{"formula": "V4ZrHf", "sg": "Cm", "xc": "PET-OMAD-S (machine-learned potential)", "compression modulus [GPa]": 132}